Calculated properties

Calculations on a neutral B vacancy (8-fold site) in ScRh3B4 [P63/m] (32-atom cell) with DFT (PBEsol) yield a density of states within about 0.4 eV of the Fermi energy of 0.262 states/eV per atom.

Calculations on the V(In)× defect (4-fold site) in orthorhombic ordered In1.5Ga1.5S4 [Imm2] (28-atom cell) with DFT (r2SCAN) yield a density of states within about 0.4 eV of the Fermi energy of 0.108 states/eV per atom.

Calculations on hexagonal HfZrGe [P-62m] with rVV10 yield a density of states within about 0.4 eV of the Fermi energy of 0.647 states/eV per atom.

Calculations on the Ge(Al) defect (next to 8 Al and 4 Ti) in tetragonal Ti2AgAl5 [P4/mmm] (1 in 20) with HSE03 yield a density of states within about 0.4 eV of the Fermi energy of 0.360 states/eV per atom.

Calculations on the Se(F) defect (site 5 of 6) in triclinic AuAs2F12 [P-1] (1 in 24) with r²SCAN+D4 yield a density of states within about 0.4 eV of the Fermi energy of 0.142 states/eV per atom.

Calculations on a neutral As-on-Sc antisite (next to 3 As and 3 S) in Sc6SbAs3S2 [P-1] (36-atom cell) with DFT (r2SCAN) yield a density of states within about 0.4 eV of the Fermi energy of 0.328 states/eV per atom.

With DFT-LDA, we obtain for a neutral Pt interstitial in MgLaPt4Al2 [R-3m] (32-atom cell) a density of states within about 0.4 eV of the Fermi energy of 0.387 states/eV per atom.

Calculations on the V(As)× defect in tetragonal SnAs [I4mm] (32-atom cell) with WC yield a density of states within about 0.4 eV of the Fermi energy of 0.329 states/eV per atom.

Calculations on the Nb(Ti)× defect in tetragonal TiNbMoGa [P4mm] (32-atom cell) with DFT (PBEsol) yield a density of states within about 0.4 eV of the Fermi energy of 0.529 states/eV per atom.

Calculations on Ir substituting for Co in Y2Ru3CoSi4 [P-4m2] (1 in 4) with AM05 yield a density of states within about 0.4 eV of the Fermi energy of 0.489 states/eV per atom.

With DFT (PBEsol), we obtain for monoclinic Y2CuS [P21/m] a density of states within about 0.4 eV of the Fermi energy of 0.581 states/eV per atom.

With r²SCAN+SOC, we obtain for the C(B) defect in tetragonal MgRh2PtB [P4/mmm] (1 in 8) a density of states within about 0.4 eV of the Fermi energy of 0.576 states/eV per atom.

Calculations on triclinic Ta2Mo9 [P-1] with hybrid DFT (HSE06) yield a density of states within about 0.4 eV of the Fermi energy of 0.385 states/eV per atom.

Calculations on the Sb(Te) defect in cubic Cu3NiTe4 [P-43m] (1 in 16) with DFT (r2SCAN) yield a density of states within about 0.4 eV of the Fermi energy of 0.646 states/eV per atom.

With DFT (r2SCAN), we obtain for the Ru(Ta) defect in rhombohedral TaS2 [R-3m] (12.5% Ru) a density of states within about 0.4 eV of the Fermi energy of 0.349 states/eV per atom.

With DFT (PBEsol), we obtain for a neutral Cu vacancy in TaNb4Cu4Si4 [I4/m] (26-atom cell) a density of states within about 0.4 eV of the Fermi energy of 0.362 states/eV per atom.